Computed values

When monoclinic CsRbAgSb (P21/m) is calculated with HSE06, the calculated widest DOS gap near the Fermi level EF is 1.726 eV and the calculated highest occupied to lowest unoccupied eigenvalue gap is 1.726 eV.